cubic triiron silicide (Fe₃Si) in Pm-3m
functional: DFT (PBEsol)
lowest zone-center optical phonon frequency (negative if imaginary): 213.7 1/cm